- trigonal MgGeF6 (magnesium hexafluorogermanate) in P-31c: DFT-PBEsol (remark: doubtful: two programs disagree under PBEsol) theoretical E_gap 5.69 eV
- tetragonal Co1 Mo3 V4 in P4/mmm: DFT-PBEsol net magnetic moment μ 0.13 μ_B/atom
- trigonal Ag1 Bi2 Hg1 Sr2 in P3m1, +1.5% biaxial strain in the (0001) plane: DFT (r2SCAN) out-of-plane strain normal to (0001) -1.558 %
- tetragonal ordered In0.8Ga0.2As in I-4: MGGAC hole effective mass m_h* harmonically averaged over directions 0.161 m_e
- orthorhombic ZnWO4 (zinc tungstate) in Pnc2: mBEEF (remark: doubtful: it includes the strain energy of another functional's geometry) ΔE vs. P2/c order 58.72 meV atom⁻¹
- trigonal Al6 Co1 Nb4 Pt1 in P-3m1, -0.8% biaxial strain in the (0001) plane: DFT-PBEsol volume 14.8 A^3/atom
- monoclinic Lu1 O4 W1 in C2/c: mTASK theoretical E_gap 0.00 eV
- CdHfSiO5 in C2/c: hybrid DFT (HSE06) theoretical density 6.389 g/cm3, mean NN distance 1.791 Å, cell length a 7.050 Å, lattice parameter b 8.656 Å, lattice constant c 7.534 Å, angle between the a and c axes of the conventional cell 115.5 °